compound  space group  system  theory  result  experimental value
hexagonal Mg6PdSb2  No. 189  -  r²SCAN  distance between the nearest magnesium and palladium atoms 2.72 Å; distance between the nearest magnesium and antimony atoms 2.89 Å  -
orthorhombic Ba3CaSn3  No. 63  -  r²SCAN  Im ε_inter at ħω = 0.5 eV 5.8; Im ε_inter at ħω = 0.75 eV 6.3; Im ε_inter at ħω = 1 eV 13; Im ε_inter at ħω = 1.25 eV 16; Im ε_inter at ħω = 1.5 eV 14; Im ε_inter at ħω = 2 eV 18  -
CrPt9Sb2  P4/mmm  -  r²SCAN  N(EF) 0.49 per eV per atom  -
monoclinic Cu2SSeTeZr  No. 12  -  r2SCAN shifted to the HSE06 gap  static refractive index n(0) 3.29; ε∞ 10.8; 589 nm refractive index 4.08; optical birefringence (λ → ∞) 0.192; Δn(589 nm) 0.914; direct absorption onset at α = 1 μm⁻¹ 1.06 eV  -
orthorhombic CsLuMnS3  No. 63  -  r2SCAN+rVV10  EFG tensor eigenvalue Vzz for Cs 8.08 ×10²¹ V/m²; Cs-site field-gradient asymmetry parameter 0.25; absolute value of eQV_zz/h at the cesium nucleus 0.670 MHz; highest nuclear quadrupole resonance frequency of cesium 0.143 MHz; EFG tensor eigenvalue Vzz for Lu 9.30 ×10²¹ V/m²; Lu-site field-gradient asymmetry parameter 0.54  -
tetragonal AuLa2Pt3Sb4  No. 115  -  r²SCAN  Bader volume averaged over La sites 23.4 Å^3; Bader volume averaged over Pt sites 24.8 Å^3; Bader volume averaged over Au sites 23.6 Å^3; Bader volume averaged over Sb sites 22.4 Å^3  -
tetragonal Ca2Sb4Sn  No. 115  119Sn Mössbauer spectroscopy  r2SCAN+rVV10  Sn isomer shift relative to CaSnO3 or SnO2 2.04 mm/s; quadrupolar splitting for Sn -0.05 mm/s; EFG tensor eigenvalue Vzz for Sn 0.60 ×10²¹ V/m²; Sn-site field-gradient asymmetry parameter 0.00  -
orthorhombic IrLa5Sn2  No. 55  -  r²SCAN  real permittivity ε′ at 633 nm 1.5; dielectric loss factor ε″ at 633 nm wavelength 16  -
tetragonal AuTa8  No. 139  -  r²SCAN  ρλ along the worst axis 17.2 ×10⁻¹⁶ Ω m²  -
Zr5Zn  Cmmm  -  r²SCAN  L* 81; a* coordinate in CIELAB color space 2; colour coordinate b* 3; C* 3  -
cubic CdS  No. 223  -  r2SCAN+rVV10  CBM effective mass 0.20 m_e  CdS (P63mc): electron mass = 0.2 m_e (300 K)
orthorhombic AgBiSe4Sn  No. 74  -  r2SCAN+rVV10  Im ε_inter at ħω = 3 eV 13; Im ε_inter at ħω = 5 eV 8.6  -
orthorhombic Cu3La6O16Sr2Ti  No. 65  -  r2SCAN+U  number of electrons in occupied 5d states per La atom 1.2; normalized first moment of the occupied La 5d projected density of states about the VBM -2.84 eV; number of electrons in occupied 4f states per La atom 0.2; normalized first moment of the occupied La 4f projected density of states about the VBM -1.97 eV; number of electrons in occupied 3d states per Cu atom 9.2; normalized first moment of the occupied Cu 3d projected density of states about the VBM -3.56 eV  -
Pd3Ag3Au2  Pmmm  -  r²SCAN  Im ε_inter at ħω = 3 eV 11; Im ε_inter at ħω = 5 eV 4.6  -
rhombohedral Bi2NaO6Sc  No. 146  -  r2SCAN shifted to the HSE06 gap  calculated absorption edge offset above Eg 0.03 eV; direct absorption onset at α = 10 μm⁻¹ 2.61 eV; α_dir(589 nm) 4.4 per μm; ideal solar cell efficiency η (thickness L = 0.5 μm, direct absorption) 26.1 %  -
tetragonal BaCuGe2Zn  No. 119  -  r²SCAN  enthalpy of formation -0.39 eV per atom  -